DFT results

bulk InP (F-43m) in which 3.12% of the indium sites are occupied by hafnium (impurity density 6.1×10²⁰ cm⁻³), periodic array of neutral dopants, at the undoped r2SCAN+rVV10 lattice, no spin-orbit coupling
functional: TASK on r²SCAN geometries
remark: not checked against measurements
calculated ε̄_d(maj) − EV of the in-gap Hf d level, majority spin: 1.93 eV
calculated lower edge of the majority-spin in-gap Hf d band relative to the VBM: 1.86 eV
calculated upper edge of the majority-spin hafnium d level in the band gap above the valence-band maximum: 2.03 eV
majority-spin in-gap Hf d level occupation: 50 %
Hf contribution to the Hf d level within the band gap, majority-spin channel: 58 %